## I-4 Ni3P(110) on Fm-3m Al(100)
r²SCAN+rVV10 results
W_sep: 2.88 J/m²
minimum distance across the interface d_min: 2.29 Å
contact potential difference: 0.521 eV

## VC (001) (rock salt type)–Ag (001) interface
r²SCAN+rVV10 results
W_sep: 1.67 J/m²
metal–substrate work of adhesion W_a (not exceeding 2σ_metal): 1.67 J/m²
Young–Dupré contact angle: 73.1 degrees
interfacial separation: 2.36 Å

## Au (111) on top of CaMg₂As₂ (0001)
r²SCAN+rVV10 results
remark: this method failed a lab check: work of separation
W_sep: 1.39 J/m²

## P21/c XeF4(10-2) on I-42d CuGaSe2(110)
r²SCAN+rVV10 results
W_sep: 1.15 J/m²
minimum distance across the interface d_min: 1.77 Å
interface dipole Δ: 2.39 eV